1. CaCu₄As₂ [No. 136]: rev-vdW-DF2 (remark: doubtful: it includes the strain energy of another functional's geometry) formation energy -0.37 eV per atom
2. ZrHf₂PtS₈ [No. 156]: rev-vdW-DF2 volume 21.3 Å³ per atom
3. Hf3TaSiGe [Aem2]: DFT (r2SCAN) theoretical band gap 0.00 eV
4. C₁₀H₁₂N₄O₅Te [No. 1]: HISS (remark: doubtful) hole mass (harmonic mean over directions) 4.991 m_e
5. wurtzite manganese sulfide, under 4.5 GPa: HSE12s (remark: not the ground state) magnetic moment 2.50 μB per atom
6. AgCd2AlSe4 [Cm]: DFT (r2SCAN) electron effective mass 0.13 electron masses
7. bismuth diselenide [No. 2], under 3 GPa: HSE12+SOC theoretical smallest direct gap 0.412 eV, hole mass (harmonic mean over directions) 0.162 m_e
8. MoCo₅Si₄ [No. 123]: DFT (r2SCAN) (remark: doubtful) volume 10.9 Å³ per atom
9. Cd2MgSSe2 [P-3m1]: DFT (PBEsol) elastic constant C33 117.9 GPa, elastic constant C44 38.72 GPa, Poisson's ratio (Hill average) 0.281, longitudinal speed of sound in a polycrystal 4.585 km/s, transverse speed of sound in a polycrystal 2.530 km/s, elastic Debye temperature 305.1 K
10. B₅PBi₂Sb₂ [No. 119]: hybrid DFT (HSE06) (remark: doubtful: it includes the strain energy of another functional's geometry) formation energy 0.46 eV per atom
11. CsVN₂ [No. 227], [110] axis strained by +1%, remaining dimensions unchanged: Hartree-Fock theoretical smallest direct gap 7.621 eV
12. TiAuAl [No. 194], +0.75% isotropic strain within the (10-10) plane: hybrid DFT (HSE06) theoretical band gap 0.00 eV
13. K₂SnAs₂ [No. 72]: DFT (PBEsol) lowest optical phonon at the zone centre (negative if imaginary) 43.81 cm⁻¹
14. Zr₆CN₅ [No. 12], +1% [010] uniaxial strain: DFT (r2SCAN) lattice constant a 5.633 Å, lattice constant b 9.877 Å, lattice constant c 5.638 Å, density 7.076 g/cm³, mean distance to the nearest neighbour 2.290 Å, shortest distance from Zr to its first shell of neighbours 2.270 Å
15. PdAu₂F₅ [No. 12]: DFT (PBEsol) volume 16.1 Å³ per atom
16. Mg₃Hg₃Se₄Te₂ [No. 156]: PET-MAD-S 1.6 (machine-learned potential) formation energy -0.77 eV per atom
17. C₁₄H₁₀N₄O₄ [No. 2], -2.4% [100] uniaxial strain: rev-vdW-DF2 theoretical smallest direct gap 2.396 eV
18. RhCu4Ag4 [I4/mmm]: hybrid DFT (HSE06) density of states within about 0.2 eV of the Fermi level 0.252 states/eV per atom
19. Pb2LaTaO6 [R-3]: DFT (PBEsol) formation energy -2.39 eV per atom
20. scheelite-type gadolinium arsenate: DFT (PBEsol) electron effective mass 4.25 electron masses
21. Ba₂ZrS₂Te₂ [No. 139], -1.5% [001] uniaxial strain: hybrid DFT (HSE06) theoretical band gap 0.58 eV
22. SbNS₂Cl₆ [No. 71]: r²SCAN+D3(BJ) theoretical band gap 1.87 eV
23. ordered Ba₀.₅Sr₀.₅Nb₂O₆ [No. 10], +1.2% isotropic strain within the (100) plane: hybrid DFT (HSE06) theoretical smallest direct gap 4.484 eV; vs expt.: unstrained Ba0.5Sr0.5Nb2O6 (alloy, P4bm): smallest direct gap = 4.4 eV (photoelectrolysis quantum efficiency)
24. C₄Si [No. 160], +1.2% [0001] uniaxial strain: GFN1-xTB (tight binding) electron effective mass 0.80 electron masses
25. Ba₃Al₂In₄ [No. 12]: hybrid DFT (HSE06) theoretical band gap 0.00 eV
26. GdCoPbSi₂ [No. 40]: DFT (PBEsol) density 8.678 g/cm³, mean distance to the nearest neighbour 2.449 Å, lattice constant a 6.106 Å, lattice constant b 6.162 Å, lattice constant c 9.755 Å
27. Rb₂GeClBr₅ [No. 107], +1.6% isotropic strain within the (001) plane: DFT (PBEsol) electron effective mass 0.34 electron masses
28. Ti₄CuNi [No. 123]: DFT (r2SCAN) volume 14.8 Å³ per atom
29. Ti5Ir [Cmmm]: DFT (r2SCAN) density 7.478 g/cm³, mean distance to the nearest neighbour 2.697 Å, lattice constant a 4.520 Å, lattice constant b 9.360 Å, lattice constant c 4.530 Å, shortest distance from Ir to another atom 2.684 Å
30. Mg5TeSe4 [Immm]: hybrid DFT (HSE06) theoretical smallest direct gap 1.647 eV, hole mass (harmonic mean over directions) 0.425 m_e
31. TaV₂Nb₂Si₁₀ [No. 139], under 5 GPa: DFT (LDA) density of states within about 0.4 eV of the Fermi level 0.376 states/eV per atom
32. HfZrPt₂AlBi [No. 82], -1% [001] uniaxial strain: vdW-DF theoretical band gap 0.91 eV